Relaxed structures from a DFT study of the reaction N-H* + Zr(OMe)4 → N-Zr(OMe)3* + MeOH (first ligand exchange) on β-Si3N4(0001) with 6.0 NH2 and 6.0 NH per nm²

They can include metastable forms, forms that only their symmetry keeps from distorting, and reference structures, such as a clean host or a free molecule. Many lattices were held, and may come from another functional. Learned potentials proposed many of the starting structures, and made any amorphous part.

A slab (4 C, 57 H, 69 N, 4 O, 45 Si and 1 Zr atoms), relaxed in r2SCAN+rVV10 with the first 60 atoms held:
180
Lattice="13.1581 0 0 -6.5791 11.3953 0 0 0 27.5" pbc="T T F"
H 10.907 0.976 6
H 6.859 1.361 6
H 1.971 1.461 6
H 4.328 4.775 6
H 0.28 5.159 6
H 8.55 5.26 6
H -2.251 8.573 6
H 6.859 8.958 6
H 1.971 9.058 6
H 4.546 1.866 6.36
H -0.657 2.727 6.36
H 9.268 3.005 6.359
H -2.033 5.664 6.36
H 5.922 6.525 6.36
H 2.69 6.803 6.359
H 4.546 9.463 6.36
H -0.657 10.323 6.36
H -3.89 10.602 6.359
N 8.772 0 7.197
Si 10.487 0.212 7.197
Si 7.731 1.378 7.197
Si 1.52 2.207 7.197
N -0.203 2.392 7.197
N 4.609 2.426 7.197
N 8.752 2.779 7.197
N 2.193 3.798 7.197
Si 3.908 4.011 7.197
Si 1.152 5.177 7.197
Si 8.099 6.006 7.197
N -1.97 6.225 7.197
N 6.376 6.19 7.197
N 2.173 6.577 7.197
N -4.386 7.597 7.197
Si -2.672 7.809 7.197
Si 7.731 8.975 7.197
Si 1.52 9.804 7.197
N -0.203 9.989 7.197
N 4.609 10.023 7.197
N -4.406 10.375 7.197
N 4.386 0 8.649
N 10.985 1.02 8.649
N 1.97 1.372 8.649
N 6.782 1.406 8.649
Si 5.059 1.591 8.649
Si -1.152 2.42 8.649
Si 9.251 3.586 8.649
N -2.193 3.798 8.649
N 4.406 4.818 8.649
N 0.203 5.205 8.649
N 8.549 5.171 8.649
Si -1.52 5.39 8.649
Si 5.427 6.218 8.649
Si 2.672 7.384 8.649
N 4.386 7.597 8.649
N -2.173 8.617 8.649
N 1.97 8.969 8.649
N 6.782 9.003 8.649
Si 5.059 9.188 8.649
Si -1.152 10.017 8.649
Si -3.908 11.183 8.649
Si 10.49 0.199 10.093
Si 7.737 1.388 10.103
Si 1.507 2.207 10.102
N -0.219 2.39 10.092
N 4.619 2.413 10.094
N 8.762 2.79 10.102
N 2.192 3.798 10.132
Si 3.913 3.998 10.101
Si 1.16 5.19 10.101
Si 8.085 6.008 10.102
N -1.963 6.212 10.094
N 6.359 6.191 10.095
N 2.179 6.594 10.096
N -4.387 7.598 10.13
Si -2.666 7.799 10.101
Si 7.738 8.988 10.101
Si 1.504 9.803 10.104
N -0.22 9.988 10.094
N 4.619 10.011 10.096
N -4.399 10.389 10.094
N 2.193 11.394 10.133
N 10.985 1.007 11.546
Si -1.161 2.415 11.55
N 4.386 -0.001 11.647
N 1.949 1.372 11.555
N 6.797 1.405 11.555
Si 5.078 1.585 11.555
Si 9.244 3.605 11.562
N 4.405 4.804 11.553
N 0.214 5.216 11.553
N 8.535 5.18 11.557
Si -1.503 5.389 11.554
Si 5.41 6.207 11.553
Si 2.661 7.405 11.56
N -2.166 8.6 11.555
N 1.949 8.98 11.56
N 6.795 9.02 11.556
Si 5.077 9.183 11.557
Si -1.162 10.006 11.557
Si -3.911 11.197 11.555
N -2.193 3.801 11.651
N 4.382 7.6 11.651
N -0.155 2.429 12.93
N 4.553 2.455 12.925
N 8.74 2.723 12.937
N 6.414 6.213 12.933
N -2.015 6.252 12.937
N 2.169 6.518 12.934
N -0.161 10.018 12.941
N 4.569 10.052 12.947
N -4.405 10.323 12.939
Si 10.458 0.21 12.98
Si 7.701 1.367 13.039
Si 1.541 2.207 13.018
Si 3.894 4.027 13.016
Si 1.143 5.158 13.016
Si 8.106 6.012 13.017
Si -2.681 7.825 13.016
Si 7.725 8.96 13.019
Si 1.529 9.797 13.038
N 8.768 0.005 13.207
N 2.19 3.797 13.182
N -4.384 7.597 13.172
H 4.163 1.822 13.623
H -0.462 3.137 13.6
H -2.422 5.614 13.62
H 2.918 6.487 13.626
H 6.074 6.885 13.622
H 4.134 9.417 13.62
H -3.641 10.267 13.615
H -0.5 10.697 13.626
H 9.187 3.015 13.8
N 6.698 1.311 14.422
N 2.085 1.373 14.427
H 10.936 2.011 14.414
N 4.338 4.921 14.426
N 0.134 5.079 14.419
N 8.649 5.208 14.442
N -2.246 8.724 14.425
N 6.731 8.872 14.423
N 2.089 8.958 14.414
H 1.816 0.406 14.546
H 12.079 0.881 14.471
N 11.065 1.001 14.451
H 6.034 2.061 14.547
H 5.322 5.117 14.558
H -0.52 5.839 14.561
H 1.791 8.013 14.594
H -1.266 8.928 14.57
H 6.037 9.583 14.603
H 8.237 4.343 14.765
H 8.815 5.821 15.228
H 2.345 9.475 15.246
H 7.138 1.037 15.3
H 2.025 1.893 15.292
H 3.917 4.579 15.28
H 0.625 4.852 15.274
H -2.691 8.415 15.279
H 7.204 8.587 15.27
H 4.338 8.237 15.94
O 9.714 2.696 16.202
H -2.419 4.491 16.26
Zr 9.954 0.702 16.508
O 3.967 10.193 16.486
H -0.15 10.416 16.543
O 8.049 0.255 16.816
C 4.431 8.916 16.8
C 10.106 3.849 16.89
H 5.49 8.938 17.093
H 9.228 4.441 17.194
C 0.663 10.596 17.26
H 1.235 9.663 17.368
H 3.862 8.487 17.637
H 10.667 3.591 17.799
O 10.952 1.094 18.146
H 0.217 10.84 18.233
H 5.157 10.746 18.95
C 11.518 0.394 19.219
H 12.455 0.872 19.528
H 10.838 0.39 20.08

A slab (4 C, 57 H, 69 N, 4 O, 45 Si and 1 Zr atoms), relaxed in r2SCAN+rVV10 with the first 60 atoms held:
180
Lattice="13.1581 0 0 -6.5791 11.3953 0 0 0 27.5" pbc="T T F"
H 10.907 0.976 6
H 6.859 1.361 6
H 1.971 1.461 6
H 4.328 4.775 6
H 0.28 5.159 6
H 8.55 5.26 6
H -2.251 8.573 6
H 6.859 8.958 6
H 1.971 9.058 6
H 4.546 1.866 6.36
H -0.657 2.727 6.36
H 9.268 3.005 6.359
H -2.033 5.664 6.36
H 5.922 6.525 6.36
H 2.69 6.803 6.359
H 4.546 9.463 6.36
H -0.657 10.323 6.36
H -3.89 10.602 6.359
N 8.772 0 7.197
Si 10.487 0.212 7.197
Si 7.731 1.378 7.197
Si 1.52 2.207 7.197
N -0.203 2.392 7.197
N 4.609 2.426 7.197
N 8.752 2.779 7.197
N 2.193 3.798 7.197
Si 3.908 4.011 7.197
Si 1.152 5.177 7.197
Si 8.099 6.006 7.197
N -1.97 6.225 7.197
N 6.376 6.19 7.197
N 2.173 6.577 7.197
N -4.386 7.597 7.197
Si -2.672 7.809 7.197
Si 7.731 8.975 7.197
Si 1.52 9.804 7.197
N -0.203 9.989 7.197
N 4.609 10.023 7.197
N -4.406 10.375 7.197
N 4.386 0 8.649
N 10.985 1.02 8.649
N 1.97 1.372 8.649
N 6.782 1.406 8.649
Si 5.059 1.591 8.649
Si -1.152 2.42 8.649
Si 9.251 3.586 8.649
N -2.193 3.798 8.649
N 4.406 4.818 8.649
N 0.203 5.205 8.649
N 8.549 5.171 8.649
Si -1.52 5.39 8.649
Si 5.427 6.218 8.649
Si 2.672 7.384 8.649
N 4.386 7.597 8.649
N -2.173 8.617 8.649
N 1.97 8.969 8.649
N 6.782 9.003 8.649
Si 5.059 9.188 8.649
Si -1.152 10.017 8.649
Si -3.908 11.183 8.649
N 8.772 0 10.129
Si 10.495 0.2 10.103
Si 7.737 1.388 10.101
Si 1.506 2.208 10.102
N -0.217 2.395 10.091
N 4.613 2.413 10.093
N 8.758 2.791 10.09
N 2.193 3.799 10.135
Si 3.914 3.999 10.102
Si 1.161 5.191 10.101
Si 8.085 6.007 10.1
N -1.963 6.212 10.095
N 6.361 6.189 10.095
N 2.183 6.591 10.096
N -4.386 7.597 10.138
Si -2.664 7.799 10.104
Si 7.736 8.987 10.103
Si 1.506 9.805 10.103
N -0.221 9.987 10.096
N 4.62 10.009 10.095
N -4.4 10.389 10.095
Si -1.164 2.406 11.549
Si 9.249 3.594 11.549
N 10.997 1 11.551
N 1.946 1.373 11.558
N 6.789 1.423 11.55
Si 5.07 1.586 11.553
N -2.193 3.799 11.645
N 4.414 4.801 11.557
N 0.218 5.224 11.555
N 8.533 5.169 11.555
Si -1.501 5.383 11.551
Si 5.414 6.209 11.555
Si 2.667 7.406 11.557
N 4.387 7.598 11.648
N -2.167 8.596 11.562
N 1.951 8.976 11.557
N 6.796 9.012 11.56
Si 5.074 9.187 11.56
Si -1.161 10.005 11.562
Si -3.913 11.196 11.556
N -2.195 11.393 11.648
N 4.542 2.449 12.931
N -0.152 2.459 12.927
N 8.762 2.718 12.93
N -2.022 6.247 12.933
N 6.424 6.223 12.939
N 2.172 6.533 12.939
N -0.156 10.018 12.943
N 4.561 10.05 12.938
N -4.398 10.31 12.936
Si 10.481 0.232 13.032
Si 7.715 1.358 13.015
Si 1.539 2.216 13.017
Si 3.895 4.028 13.019
Si 1.149 5.171 13.017
Si 8.117 6.005 13.006
Si -2.679 7.823 13.027
Si 7.724 8.955 13.023
Si 1.541 9.811 13.026
N 8.773 0.005 13.17
N 2.192 3.805 13.185
N 8.775 7.585 13.204
H 4.12 1.816 13.613
H 9.551 2.613 13.57
H -0.473 3.176 13.583
H -2.36 5.608 13.648
H 2.922 6.499 13.632
H 6.092 6.917 13.611
H 4.138 9.419 13.622
H -3.642 10.275 13.621
H -0.483 10.705 13.627
H 11.914 1.476 14.257
N 10.968 1.112 14.41
N 6.715 1.311 14.415
N 2.08 1.371 14.422
N 4.34 4.929 14.425
N 0.142 5.109 14.423
N -2.231 8.714 14.432
N 6.719 8.892 14.428
N 2.111 8.999 14.436
H 1.757 0.417 14.525
H 6.008 2.034 14.471
H 8.071 4.209 14.457
H 5.32 5.148 14.543
N 8.577 5.096 14.451
H 6.047 9.642 14.542
H -0.472 5.896 14.583
H 1.788 8.063 14.629
H -1.258 8.958 14.559
H 7.268 1.284 15.27
H 1.956 1.887 15.285
H 9.883 4.018 15.284
H 3.93 4.59 15.285
H 0.617 4.83 15.272
H 8.291 5.635 15.266
H -2.673 8.433 15.296
H 7.219 8.718 15.29
H 2.156 9.574 15.27
O 10.445 3.573 15.969
H 4.281 8.846 16.185
Zr 10.423 1.226 16.402
H -2.141 5.494 16.504
O 8.502 1.489 16.881
O 3.879 10.735 16.905
C -2.451 4.555 16.974
C 4.349 9.437 17.108
H 6.612 0.785 17.32
H 5.4 9.445 17.43
O 11.889 1.789 17.604
H -1.646 4.169 17.598
H 9.818 4.73 17.591
C 7.613 0.859 17.767
H 3.762 8.929 17.884
H 1.372 11.237 18.014
H 0.472 1.187 18.526
C -0.602 1.284 18.728
H 7.522 1.428 18.702
H 12.173 0.294 19.014
H -0.724 1.955 19.588

A slab (4 C, 57 H, 69 N, 4 O, 45 Si and 1 Zr atoms), relaxed in r2SCAN+rVV10 with the first 60 atoms held:
180
Lattice="13.1581 0 0 -6.5791 11.3953 0 0 0 27.5" pbc="T T F"
H 10.907 0.976 6
H 6.859 1.361 6
H 1.971 1.461 6
H 4.328 4.775 6
H 0.28 5.159 6
H 8.55 5.26 6
H -2.251 8.573 6
H 6.859 8.958 6
H 1.971 9.058 6
H 4.546 1.866 6.36
H -0.657 2.727 6.36
H 9.269 3.005 6.359
H -2.033 5.664 6.36
H 5.922 6.525 6.36
H 2.689 6.803 6.359
H 4.546 9.463 6.36
H -0.657 10.323 6.36
H -3.89 10.602 6.359
N 8.772 0 7.197
Si 10.487 0.212 7.197
Si 7.731 1.379 7.197
Si 1.52 2.207 7.197
N -0.203 2.392 7.197
N 4.609 2.426 7.197
N 8.752 2.779 7.197
N 2.193 3.798 7.197
Si 3.908 4.011 7.197
Si 1.152 5.177 7.197
Si 8.099 6.006 7.197
N -1.97 6.225 7.197
N 6.376 6.191 7.197
N 2.173 6.577 7.197
N -4.386 7.597 7.197
Si -2.672 7.809 7.197
Si 7.731 8.975 7.197
Si 1.52 9.804 7.197
N -0.203 9.989 7.197
N 4.609 10.023 7.197
N -4.406 10.375 7.197
N 4.386 0 8.649
N 10.985 1.02 8.649
N 1.97 1.372 8.649
N 6.783 1.406 8.649
Si 5.059 1.591 8.649
Si -1.152 2.42 8.649
Si 9.251 3.586 8.649
N -2.193 3.799 8.649
N 4.406 4.818 8.649
N 0.203 5.205 8.649
N 8.549 5.171 8.649
Si -1.52 5.389 8.649
Si 5.427 6.218 8.649
Si 2.672 7.384 8.649
N 4.386 7.597 8.649
N -2.173 8.617 8.649
N 1.97 8.969 8.649
N 6.782 9.003 8.649
Si 5.059 9.188 8.649
Si -1.152 10.017 8.649
Si -3.908 11.183 8.649
N 8.77 0 10.123
Si 10.489 0.206 10.102
Si 7.737 1.392 10.105
Si 1.504 2.207 10.102
N -0.22 2.39 10.096
N 4.619 2.409 10.097
N 8.759 2.794 10.092
N 2.193 3.797 10.13
Si 3.915 3.994 10.1
Si 1.159 5.187 10.1
Si 8.087 6.006 10.101
N -1.96 6.214 10.094
N 6.362 6.189 10.093
N 2.182 6.588 10.091
N -4.385 7.597 10.128
Si -2.666 7.797 10.101
Si 7.74 8.985 10.101
Si 1.507 9.808 10.094
N -0.219 9.985 10.098
N 4.616 10.012 10.099
N -4.399 10.39 10.095
Si 2.674 7.397 11.546
N 1.964 8.974 11.543
N 10.973 1.014 11.553
N 1.952 1.376 11.556
N 6.801 1.417 11.56
Si 5.085 1.585 11.561
Si -1.167 2.409 11.558
Si 9.248 3.602 11.554
N -2.191 3.803 11.646
N 4.41 4.799 11.553
N 0.215 5.22 11.553
N 8.535 5.178 11.553
Si -1.505 5.388 11.555
Si 5.419 6.201 11.552
N 4.391 7.594 11.648
N -2.177 8.601 11.557
N 6.799 9.003 11.557
Si 5.079 9.182 11.553
Si -1.165 10 11.558
Si -3.91 11.201 11.555
N -2.19 11.393 11.656
N -0.161 2.415 12.941
N 4.561 2.451 12.938
N 8.75 2.733 12.928
N 6.424 6.21 12.935
N -2.01 6.256 12.939
N 2.189 6.511 12.929
N -0.155 9.976 12.941
N 4.585 10.071 12.925
N -4.411 10.329 12.94
Si 10.478 0.24 13.028
Si 7.724 1.374 13.043
Si 1.534 2.209 13.018
Si 3.896 4.021 13.014
Si 1.141 5.156 13.015
Si 8.12 5.999 13.02
Si -2.68 7.825 13.025
Si 7.732 8.959 13.015
Si 1.538 9.828 12.989
N 8.774 -0.001 13.159
N 2.192 3.798 13.176
N 8.769 7.592 13.181
H 4.132 1.821 13.618
H 9.474 2.721 13.646
H -0.504 3.084 13.632
H -2.413 5.62 13.628
H 2.964 6.416 13.59
H 6.046 6.837 13.642
H -3.648 10.275 13.617
H -0.538 10.534 13.7
H 4.734 9.56 13.786
H 1.645 7.938 14.266
N 2.108 1.385 14.428
N 4.331 4.933 14.419
N 0.149 5.105 14.428
N 8.673 5.173 14.429
N -2.28 8.728 14.439
N 1.958 8.901 14.431
N 10.901 1.104 14.451
N 6.835 1.406 14.492
H -0.504 5.87 14.545
H 2.975 8.826 14.487
N 6.75 8.941 14.457
H 1.807 0.429 14.563
H 11.873 1.331 14.604
H 6.025 1.997 14.583
H 8.349 4.229 14.598
H 5.319 5.076 14.585
H -1.325 8.942 14.698
H 6.385 9.832 14.772
H 6.835 0.607 15.116
H 7.211 8.484 15.234
H 10.458 0.718 15.278
H 2.029 1.923 15.282
H 3.863 4.632 15.264
H 0.686 4.975 15.277
H 8.687 5.721 15.278
H -2.828 8.488 15.254
O -0.085 10.298 16.116
H -1.926 11.223 16.065
O 3.416 10.167 16.523
Zr 1.587 9.364 16.741
C -1.199 10.832 16.791
O 1.47 7.406 16.904
H 5.071 11.28 17.046
H 5.169 9.552 17.437
H -1.706 10.069 17.398
C 4.487 10.414 17.392
H 5.676 0.257 17.459
H 0.304 5.831 17.543
H 2.061 5.576 17.635
C 1.263 6.323 17.758
H 4.144 10.628 18.414
O 1.376 9.809 18.622
H 1.254 6.635 18.812
C 1.194 10.214 19.942
H 0.154 10.518 20.117
H 1.842 11.066 20.184
H 1.431 9.398 20.636

A slab (4 C, 57 H, 69 N, 4 O, 45 Si and 1 Zr atoms), relaxed in r2SCAN+rVV10 with the first 60 atoms held:
180
Lattice="13.1581 0 0 -6.5791 11.3953 0 0 0 27.5" pbc="T T F"
H 10.907 0.976 6
H 6.859 1.361 6
H 1.971 1.461 6
H 4.328 4.775 6
H 0.28 5.159 6
H 8.55 5.26 6
H -2.251 8.573 6
H 6.859 8.958 6
H 1.971 9.058 6
H 4.546 1.866 6.36
H -0.657 2.727 6.36
H 9.269 3.005 6.359
H -2.033 5.664 6.36
H 5.922 6.525 6.36
H 2.689 6.803 6.359
H 4.546 9.463 6.36
H -0.657 10.323 6.36
H -3.89 10.602 6.359
N 8.772 0 7.197
Si 10.487 0.212 7.197
Si 7.731 1.379 7.197
Si 1.52 2.207 7.197
N -0.203 2.392 7.197
N 4.609 2.426 7.197
N 8.752 2.779 7.197
N 2.193 3.798 7.197
Si 3.908 4.011 7.197
Si 1.152 5.177 7.197
Si 8.099 6.006 7.197
N -1.97 6.225 7.197
N 6.376 6.191 7.197
N 2.173 6.577 7.197
N -4.386 7.597 7.197
Si -2.672 7.809 7.197
Si 7.731 8.975 7.197
Si 1.52 9.804 7.197
N -0.203 9.989 7.197
N 4.609 10.023 7.197
N -4.406 10.375 7.197
N 4.386 0 8.649
N 10.985 1.02 8.649
N 1.97 1.372 8.649
N 6.783 1.406 8.649
Si 5.059 1.591 8.649
Si -1.152 2.42 8.649
Si 9.251 3.586 8.649
N -2.193 3.799 8.649
N 4.406 4.818 8.649
N 0.203 5.205 8.649
N 8.549 5.171 8.649
Si -1.52 5.389 8.649
Si 5.427 6.218 8.649
Si 2.672 7.384 8.649
N 4.386 7.597 8.649
N -2.173 8.617 8.649
N 1.97 8.969 8.649
N 6.782 9.003 8.649
Si 5.059 9.188 8.649
Si -1.152 10.017 8.649
Si -3.908 11.183 8.649
N 8.77 0.001 10.129
Si 10.491 0.203 10.102
Si 7.738 1.393 10.102
Si 1.505 2.207 10.102
N -0.22 2.389 10.094
N 4.619 2.412 10.095
N 8.759 2.793 10.093
N 2.193 3.798 10.131
Si 3.914 3.996 10.1
Si 1.159 5.187 10.101
Si 8.088 6.006 10.101
N -1.961 6.212 10.094
N 6.362 6.19 10.094
N 2.182 6.589 10.091
N -4.385 7.597 10.127
Si -2.664 7.798 10.104
Si 7.74 8.986 10.101
Si 1.506 9.808 10.092
N -0.219 9.986 10.097
N 4.616 10.01 10.101
N -4.399 10.39 10.094
Si 2.673 7.395 11.547
N 1.968 8.976 11.541
N 10.975 1.01 11.552
N 1.955 1.377 11.555
N 6.797 1.417 11.555
Si 5.078 1.585 11.557
Si -1.166 2.407 11.556
Si 9.249 3.6 11.555
N -2.192 3.8 11.646
N 4.411 4.801 11.553
N 0.215 5.219 11.553
N 8.533 5.173 11.554
Si -1.505 5.388 11.556
Si 5.421 6.203 11.555
N -2.171 8.6 11.558
N 6.799 9.008 11.557
Si 5.081 9.184 11.56
Si -1.164 10.001 11.561
Si -3.91 11.2 11.555
N -2.19 11.393 11.65
N 4.391 7.595 11.655
N -0.156 2.414 12.934
N 4.558 2.454 12.933
N 8.757 2.723 12.933
N 6.427 6.213 12.937
N -2.008 6.257 12.939
N 2.183 6.513 12.926
N -0.153 9.991 12.941
N 4.578 10.07 12.934
N -4.408 10.331 12.939
Si 10.484 0.244 13.031
Si 7.714 1.371 13.028
Si 1.537 2.207 13.019
Si 3.894 4.023 13.013
Si 1.14 5.159 13.016
Si 8.124 6.005 13.017
Si -2.673 7.829 13.031
Si 7.735 8.962 13.016
Si 1.533 9.826 12.978
N 8.775 0.001 13.189
N 2.19 3.799 13.18
N -4.384 7.594 13.173
H 4.151 1.82 13.623
H 9.512 2.681 13.621
H -0.51 3.07 13.631
H -2.415 5.623 13.628
H 2.948 6.426 13.598
H 6.072 6.878 13.623
H -3.646 10.279 13.618
H -0.505 10.6 13.681
H 4.634 9.543 13.798
N 10.915 1.131 14.433
N 6.716 1.317 14.422
N 2.103 1.382 14.428
N 4.336 4.934 14.418
N 0.149 5.107 14.428
N 8.68 5.171 14.423
H 2.896 8.529 14.371
N -2.275 8.727 14.442
N 1.957 8.911 14.443
N 6.756 8.903 14.445
H 6.05 2.066 14.545
H 5.324 5.112 14.549
H 1.342 8.096 14.475
H 1.8 0.427 14.566
H 11.891 1.314 14.613
H 8.369 4.219 14.563
H -0.521 5.851 14.569
H -1.327 8.946 14.73
H 6.277 9.733 14.771
H 7.212 8.45 15.226
H -2.844 8.503 15.247
H 10.394 0.896 15.272
H 7.223 1.105 15.276
H 2.044 1.918 15.283
H 3.909 4.602 15.274
H 0.64 4.881 15.283
H 8.654 5.704 15.282
H 4.562 7.422 15.977
O 0.026 9.79 16.119
H -1.516 11.159 16.181
O 3.904 9.352 16.378
Zr 2.015 10.042 16.515
O 8.782 0.609 16.6
C 4.543 8.175 16.781
C -0.953 10.49 16.847
H 9.705 2.418 16.936
H 5.586 8.381 17.062
C 8.888 1.799 17.332
H 7.958 2.38 17.26
H -1.666 9.797 17.316
H 4.046 7.732 17.658
H -0.524 11.107 17.656
O 1.776 9.377 18.332
H 9.087 1.599 18.392
H -0.003 8.376 18.661
C 0.86 8.782 19.206
H 1.336 7.962 19.758
H 0.492 9.513 19.936

A slab (4 C, 57 H, 69 N, 4 O, 45 Si and 1 Zr atoms), relaxed in r2SCAN+rVV10 with the first 60 atoms held:
180
Lattice="13.1581 0 0 -6.5791 11.3953 0 0 0 27.5" pbc="T T F"
H 10.907 0.976 6
H 6.859 1.361 6
H 1.971 1.461 6
H 4.328 4.775 6
H 0.28 5.159 6
H 8.55 5.26 6
H -2.251 8.573 6
H 6.859 8.958 6
H 1.971 9.058 6
H 4.546 1.866 6.36
H -0.657 2.727 6.36
H 9.269 3.005 6.359
H -2.033 5.664 6.36
H 5.922 6.525 6.36
H 2.689 6.803 6.359
H 4.546 9.463 6.36
H -0.657 10.323 6.36
H -3.89 10.602 6.359
N 8.772 0 7.197
Si 10.487 0.212 7.197
Si 7.731 1.379 7.197
Si 1.52 2.207 7.197
N -0.203 2.392 7.197
N 4.609 2.426 7.197
N 8.752 2.779 7.197
N 2.193 3.798 7.197
Si 3.908 4.011 7.197
Si 1.152 5.177 7.197
Si 8.099 6.006 7.197
N -1.97 6.225 7.197
N 6.376 6.191 7.197
N 2.173 6.577 7.197
N -4.386 7.597 7.197
Si -2.672 7.809 7.197
Si 7.731 8.975 7.197
Si 1.52 9.804 7.197
N -0.203 9.989 7.197
N 4.609 10.023 7.197
N -4.406 10.375 7.197
N 4.386 0 8.649
N 10.985 1.02 8.649
N 1.97 1.372 8.649
N 6.783 1.406 8.649
Si 5.059 1.591 8.649
Si -1.152 2.42 8.649
Si 9.251 3.586 8.649
N -2.193 3.799 8.649
N 4.406 4.818 8.649
N 0.203 5.205 8.649
N 8.549 5.171 8.649
Si -1.52 5.389 8.649
Si 5.427 6.218 8.649
Si 2.672 7.384 8.649
N 4.386 7.597 8.649
N -2.173 8.617 8.649
N 1.97 8.969 8.649
N 6.782 9.003 8.649
Si 5.059 9.188 8.649
Si -1.152 10.017 8.649
Si -3.908 11.183 8.649
N 8.771 0 10.122
Si 10.49 0.205 10.102
Si 7.738 1.392 10.102
Si 1.505 2.206 10.102
N -0.22 2.39 10.095
N 4.618 2.411 10.096
N 8.759 2.794 10.093
N 2.193 3.797 10.13
Si 3.914 3.995 10.1
Si 1.159 5.186 10.1
Si 8.087 6.006 10.102
N -1.961 6.213 10.094
N 6.362 6.19 10.094
N 2.182 6.587 10.09
N -4.384 7.596 10.129
Si -2.664 7.797 10.102
Si 7.741 8.985 10.101
Si 1.506 9.807 10.094
N -0.219 9.986 10.097
N 4.617 10.012 10.1
N -4.398 10.389 10.095
Si 2.673 7.395 11.545
N 1.961 8.972 11.542
N 10.973 1.014 11.552
N 1.952 1.375 11.556
N 6.8 1.416 11.555
Si 5.084 1.587 11.559
Si -1.167 2.409 11.557
Si 9.245 3.599 11.558
N -2.195 3.801 11.648
N 4.41 4.801 11.552
N 0.213 5.217 11.552
N 8.532 5.176 11.555
Si -1.507 5.386 11.555
Si 5.419 6.202 11.553
N 4.391 7.595 11.65
N -2.172 8.6 11.558
N 6.8 9.004 11.558
Si 5.081 9.183 11.556
Si -1.162 10.001 11.56
Si -3.908 11.2 11.556
N -2.188 11.394 11.654
N -0.16 2.418 12.939
N 4.566 2.457 12.935
N 8.745 2.729 12.936
N 6.424 6.213 12.936
N -2.013 6.255 12.938
N 2.188 6.505 12.923
N -0.155 9.988 12.947
N 4.587 10.073 12.927
N -4.407 10.328 12.939
Si 10.478 0.241 13.026
Si 7.719 1.367 13.034
Si 1.535 2.206 13.02
Si 3.895 4.022 13.013
Si 1.139 5.152 13.013
Si 8.12 6.001 13.021
Si -2.678 7.825 13.026
Si 7.734 8.96 13.016
Si 1.538 9.825 12.988
N 2.191 3.795 13.176
N 8.772 7.593 13.183
N 2.195 11.393 13.159
H 4.167 1.824 13.629
H 9.483 2.696 13.641
H -0.5 3.091 13.628
H -2.418 5.619 13.627
H 2.957 6.417 13.591
H 6.052 6.85 13.638
H -3.648 10.278 13.621
H -0.503 10.64 13.651
H 4.704 9.56 13.792
H 1.609 7.937 14.269
N 10.899 1.117 14.444
N 6.759 1.313 14.437
N 2.099 1.379 14.43
N 4.329 4.935 14.419
N 0.148 5.103 14.426
N 8.675 5.174 14.428
N -2.261 8.731 14.436
H 2.986 8.758 14.421
N 1.973 8.885 14.417
H -0.505 5.868 14.543
N 6.752 8.933 14.455
H 1.791 0.425 14.562
H 11.874 1.35 14.576
H 6.053 1.999 14.639
H 8.366 4.224 14.585
H 5.315 5.09 14.58
H -1.296 8.962 14.632
H 6.357 9.815 14.76
H 6.974 0.677 15.195
H 7.227 8.5 15.238
H 10.493 0.697 15.275
H 2.016 1.917 15.284
H 3.862 4.637 15.266
H 0.685 4.973 15.276
H 8.675 5.715 15.282
H -2.747 8.448 15.277
H -1.695 11.316 16.212
O 0.125 10.361 16.308
O 3.605 10.075 16.381
Zr 1.77 9.321 16.752
H 5.355 11.09 16.777
O 1.566 7.363 16.853
C -1.058 10.784 16.933
C 4.726 10.288 17.194
H 5.347 9.382 17.262
H -1.633 9.933 17.323
H 2.182 5.489 17.442
H 0.444 5.816 17.623
C 1.445 6.263 17.702
H 5.735 0.064 17.773
H 4.444 10.581 18.216
O 1.811 9.672 18.665
H 1.608 6.543 18.752
C 1.881 9.976 20.022
H 1.775 11.056 20.188
H 2.844 9.661 20.446
H 1.083 9.467 20.578
